Calculated properties

Calculations on the sulfur–sulfur complex (SC–SC) in diamond (C) (in its lowest form at each charge) with HSE yield a lowest diagonal component of the elastic dipole tensor in its principal axes, for charge state +2 and a Fermi level at the valence band edge (positive if it swells the crystal) of 47.6 eV, a median eigenvalue of P<sub>ij</sub> for q = +2 and E<sub>F</sub> = E<sub>v</sub> (positive = lattice expansion) of 47.6 eV and a largest elastic dipole eigenvalue at charge +2, Fermi energy at the valence-band maximum (positive if the lattice expands) of 57.2 eV.

Calculations on an In atom (with a share of the trapped electrons; neighbours O at 2.09, 2.14, 2.31 and 2.47 Å; nearest metal Ga at 2.91 Å; 2.96 Å from the defect) at interstitial H (charge -1; as a hydroxyl; nearest metals Ga at 2.4 Å, In at 2.4 Å, Ga at 2.5 Å, Zn at 2.6 Å and Ga at 2.7 Å) in amorphous 1:4:1 indium-gallium-zinc oxide with r²SCAN (remark: a learned potential made the glass; metals trap two of the electrons, and in HSE06 such forms are almost never as stable as charge +1) yield a s-electron gain inside the atomic sphere vs. the same atom with no defect of 0.12.

Calculations on Hf on Al's site next to a vacancy of Al in α-Al2O3 in R-3c (charge +1, spin 3/2, about C1 symmetry) with DD-PBE0 on HSE06 geometries (remark: the ground state is unsure) yield a total spin population on the Al atoms of -0.05 electrons, a total spin population on the Hf atoms of 0.00 electrons and a total spin population on the O atoms of 3.05 electrons.

Calculations on a Zn atom (bonded to 3 O; to 4 O without the defect; 2.84 Å from the defect) at an O vacancy with one H 2.5 Å away (charge -1; as H on metal; the missing O was bonded to 1 In and 2 Zn; the metals nearest to the vacant site are Zn at 1.2 Å, In at 1.9 Å, Zn at 2.8 Å, Ga at 3.1 Å and Ga at 3.4 Å) in low-density amorphous structure of InGaZnO<sub>4</sub> at 5.24 grams per cubic centimetre with HSE06 on r2SCAN geometries (remark: such values missed their lab check; a learned potential made the glass; metals trap two of the electrons, and in HSE06 such forms are almost never as stable as charge +1) yield a C_Q (e²qQ/h) of ⁶⁷Zn of 51.3 MHz.

With HSE06 on r2SCAN geometries, we obtain for a Zn atom (bonded to 4 O; 3.26 Å from the defect) at interstitial H (charge -1; as H on metal; nearest metals Zn at 1.6 Å, In at 1.9 Å, Zn at 2.2 Å, Zn at 3.1 Å and In at 3.2 Å) in a-InZnO (In:Zn = 1:5) (remark: such values missed their lab check; a learned potential made the glass; usually not the lowest form at this charge; includes a lasting rearrangement of the glass) a C_Q (e²qQ/h) of ⁶⁷Zn of -20.7 MHz.

With HSE, we obtain for Zr migration by the interstitial mechanism in zinc-blende InP in F-43m (path: the lowest for long-range travel, charge +4) (remark: the same calculation in r2SCAN missed its lab check) a migration volume (positive if pressure raises the barrier) of 2.0 Å3, a biaxial strain sensitivity of the activation energy for migration, (001) plane, tension positive of -8 meV/%, a min. dE_m/dε over orientations (uniaxial stress ∥ [110], tensile ε > 0) of -32 meV/% and a maximum strain derivative of the migration barrier over orientations, uniaxial stress along [110] (tensile strain positive) of 24 meV/%.

Calculations on chlorine at the coincidence-lattice interface of iridium (111) with the nitrogen-terminated (0001) face of WC-type TaN (most stable site, one solute atom per 1.02 nm², matched at 16:13 surface cells, rotated by 13.9°, TaN strained by 2.7% and 2.7%) with r²SCAN (remark: an idealized interface, with no sites tried inside the TaN) yield a distance from the Cl solute to the nearest N atom of 2.14 Å, a distance from the Cl solute to the nearest Ir atom of 2.23 Å, a net Bader charge of the Cl solute of -0.30 e and a Voronoi volume V<sub>V</sub> of solute Cl of 20.5 Å3.

Calculations on the etch step (*O)SiF3 + FNO(g) → *ONO + SiF4(g) (FNO breaking the last Si-O back bond; once the site has reacted with 1 HF) on α-quartz SiO<sub>2</sub>(0001) surface with 9.7 geminal OH groups per nm² (1.44 nm² cell) with rev-vdW-DF2//r2SCAN+rVV10 (remark: not checked against measurements) yield a pre-reaction adsorption energy (negative = favorable) of -0.25 eV, a relative energy of the separated products (separated reactants = 0) of 0.28 eV, a reaction energy from separated reactants to separated products at the most favorable site found of 0.06 eV and a reaction energy from separated reactants to adsorbed products of -0.10 eV.